First-principles data

Compound & Space group & Case & Method & Result \\
\hline
Ga$_7$P$_2$As$_3$Sb$_2$ & #8 & at 0.5 GPa & WC & volume 23.6 Å³ per atom \\
Hf$_3$SiO & #63 & - & HISS & density of states within about 0.2 eV of the Fermi energy 0.178 states/eV per atom \\